1. cerium ditelluride (P4/nmm): GGA-PBE magnetic moment 0.00 μB per atom
2. ZnBa2Br4F2 (P-4m2): r²SCAN magnetic moment 0.00 μB per atom
3. Cr3GdSi2 (P6/mmm): r²SCAN magnetic moment 0.00 μB per atom
4. Ba2TaMoO6 (Cmmm): r²SCAN magnetic moment 0.00 μB per atom
5. HoIrSi (Pnma): GGA-PBE (remark: 4f moments left out) magnetic moment 0.00 μB per atom
6. In4Li5 (P-3m1): r²SCAN magnetic moment 0.00 μB per atom
7. LiLaRhO4 (I4/mcm): r²SCAN magnetic moment 0.00 μB per atom
8. MoCa2N3 (C2/m): GGA-PBE magnetic moment 0.00 μB per atom
9. strontium chloride hydroxide (P63mc): r2SCAN+rVV10 magnetic moment 0.00 μB per atom
10. hematophanite-type Fe3Pb4O8Br: r2SCAN+U magnetic moment 0.00 μB per atom
11. Ni3CrB5 (Cmcm): r²SCAN magnetic moment 0.00 μB per atom
12. Na3As-type trisodium phosphide: GGA-PBE magnetic moment 0.00 μB per atom
13. Pd2TeS6 (P-1): HSE06+D3 magnetic moment 0.00 μB per atom
14. vanadium(III) oxyfluoride (Pna21): r2SCAN+rVV10 magnetic moment 0.67 μB per atom
15. Bi4Mg3Li6 (R3m): r²SCAN magnetic moment 0.00 μB per atom
16. Rh3MnAs (P4/nmm): GGA-PBE magnetic moment 0.00 μB per atom
17. PdGeTeO6 (C2): r²SCAN magnetic moment 0.00 μB per atom
18. CsLa2I5 (P4/mbm): HSE06+D3 magnetic moment 0.00 μB per atom
19. sodium cyanate (Cm): r²SCAN magnetic moment 0.00 μB per atom
20. CuNi3MnO5 (Cm): r2SCAN+U magnetic moment 0.00 μB per atom
21. Lu2OSe2 (P21/m): r2SCAN+rVV10 magnetic moment 0.00 μB per atom
22. VTa2S6 (Cm): r2SCAN+rVV10 magnetic moment 0.00 μB per atom
23. arsenopyrite-type RuSbTe (P21/c): r2SCAN+rVV10 magnetic moment 0.00 μB per atom
24. CoMnN2 (I-42d): r²SCAN magnetic moment 0.00 μB per atom